DFT results

Q: What does SevenNet-0 (machine-learned potential) give for Gd2Au2GaAs (P-6m2)?
A: The lowest optical phonon at the zone centre (negative if imaginary) is -41.81 cm⁻¹.

Task: estimate the GGA-PBE result for monoclinic SnSi$_3$O$_8$ (C2/m).
Answer: lattice constant a 8.666 Å, lattice constant b 5.712 Å, lattice constant c 4.399 Å, density 5.050 g/cm³, mean distance to the nearest neighbour 1.818 Å and β of the conventional cell 91.74 °

Q: What does PBE+D3 give for tetragonal Mg$_2$CdZnO$_4$ (P4/mmm) (ordering with P4mm symmetry, 57% of pairs unlike) (remark: doubtful: it includes the strain energy of another functional's geometry)?
A: The energy relative to the P4mm order with 29% unlike pairs is -4.884 meV/atom.

Task: estimate the LDA+U result for orthorhombic Pb$_2$SnTiO$_6$ (Imm2).
Answer: calculated smallest direct gap 2.564 eV

Q: What does SevenNet-0 (machine-learned potential) give for tetragonal LuCoMnSi$_2$ (I$\bar{4}$m2) (remark: without LO-TO splitting)?
A: The highest zone-center phonon is 374 cm⁻¹.

Task: estimate the GGA-PBE result for tetragonal VNbO$_4$ (P$\bar{4}$2$_1$m) (spin-restricted).
Answer: volume 11.0 Å³ per atom

Task: estimate the PBE+D3(BJ) result for orthorhombic HfF$_2$I$_2$ (Cmmm) (at 1.5 GPa) (remark: doubtful).
Answer: electron effective mass 1.11 electron masses

Task: estimate the r²SCAN result for rhombohedral Ga$_5$AlN$_6$ (R3) (uniaxial strain ε = -0.5% along [0001]).
Answer: calculated band gap 2.74 eV